Simulation summary

compound; system; method; remark; result
(2×1)-reconstructed Si0.5Ge0.5(100) with each dimer atom capped by a single Cl; "Zn atom (in C2H5Zn; bonded to C, and to 2 Cl of the surface) of reacted ZnEt2 (split into C2H5ClZn (with Cl from the slab, on Cl) and C2H5 (on Ge)), coverage 0.82 per nm²"; PBEsol ΔSCF on r²SCAN+rVV10 geometries; "not checked against measurements; one random arrangement of the alloy; other products may be lower"; core-level Zn 2p3/2 binding-energy shift (relative to Zn bonded to 2 C in gaseous ZnEt2) -0.55 eV
hydroxylated wurtzite ZnO(0001), with 5.6 bridging OH per nm²; "surface Zn atom (bonded to 4 O; 1.3 Å below the adsorbate-free surface's top heavy atom; one of 3 alike) beside intact adsorbed Mo(CO)6, coverage 0.92 per nm²"; PBEsol ΔSCF on r²SCAN+rVV10 geometries; "its lab check passed, but had no case like this; the slab has an unscreened polarization field; the slab's own field lowers the top's lines by roughly 0.2 eV against the substrate's; a bond of the surface opens"; core-level Zn 2p3/2 binding-energy shift (relative to the substrate's own line) 0.32 eV
Ge(100)-(2×1):H,OH with one of each on every dimer and all OH along the same edge of the row; "Zn atom (in C2H5Zn; bonded to C, and to 2 O of the surface) of the adsorbed product of the step O-H* + ZnEt2 → O-ZnEt* + C2H6, coverage 0.78 per nm²"; HSE06 ΔSCF on r²SCAN+rVV10 geometries; "not checked against measurements; the product may have lower forms"; core-level Zn 2p3/2 binding-energy shift (relative to Zn bonded to 2 C in gaseous ZnEt2) -1.75 eV
OH-terminated bixbyite Y2O3(111) with a bridging OH density of 3.1 nm⁻²; "Zn atom (in C2H5Zn; bonded to C, and to 2 O of the surface) of the adsorbed product of the step O-H* + ZnEt2 → O-ZnEt* + C2H6, coverage 0.52 per nm²"; HSE06 ΔSCF on r²SCAN+rVV10 geometries; "not checked against measurements; the product may have lower forms"; core-level Zn 2p3/2 binding-energy shift (relative to Zn bonded to 2 C in gaseous ZnEt2) -2.42 eV
bare zinc-blende ZnS(110); "surface Zn atom (bonded to 3 S, and to N of the adsorbate; level with the adsorbate-free surface's top heavy atom) beside intact adsorbed SiMe3(NMe2), coverage 0.82 per nm²"; r²SCAN ΔSCF on r²SCAN+rVV10 geometries; its lab check passed, but had no case like this; "core-level Zn 2p3/2 binding-energy shift (relative to the substrate's own line) -0.24 eV; initial-state part of the Zn 2p3/2 shift (relative to the substrate's own line) -0.51 eV; final-state (screening) part of the Zn 2p3/2 shift (relative to the substrate's own line) 0.27 eV"
non-crystalline InGaZnO4 carrying 6.9 OH per nm² of surface; Zn atom (bonded to 3 O of the surface) of the adsorbed product of the step O-H* + O-ZnEt* → (O)2Zn* + C2H6 (earlier: ZnEt2 binds at O-H and loses Et as C2H6), coverage 0.86 per nm²; HSE06 ΔSCF on r²SCAN+rVV10 geometries; "its lab check passed, but had no case like this; one small patch, and a learned potential made the glass; the surface is metastable, as it has a lower form; the product may have lower forms"; core-level Zn 2p3/2 binding-energy shift (relative to the substrate's own line) 1.48 eV
(NH2 + H)/AlN(10-10) (one Al-NH2 bond per top Al, one N-H bond per top N); "Zn atom (in C2H5Zn; bonded to C, and to 2 N of the surface) of the adsorbed product of the step N-H* + ZnEt2 → N-ZnEt* + C2H6, coverage 1.08 per nm²"; r²SCAN ΔSCF on r²SCAN+rVV10 geometries; "not checked against measurements; the product may have lower forms"; "core-level Zn 2p3/2 binding-energy shift (relative to Zn bonded to 2 C in gaseous ZnEt2) -2.32 eV; initial-state part of the Zn 2p3/2 shift (relative to Zn bonded to 2 C in gaseous ZnEt2) -0.97 eV; final-state (screening) part of the Zn 2p3/2 shift (relative to Zn bonded to 2 C in gaseous ZnEt2) -1.35 eV"
bare InP(110); "Zn atom (in C2H5Zn; bonded to C, and to P of the surface) of the adsorbed product of the step ZnEt2 → ZnEt* + Et*, coverage 0.68 per nm²"; HSE06 ΔSCF on r²SCAN+rVV10 geometries; "not checked against measurements; the product may have lower forms"; core-level Zn 2p3/2 binding-energy shift (relative to Zn bonded to 2 C in gaseous ZnEt2) -0.89 eV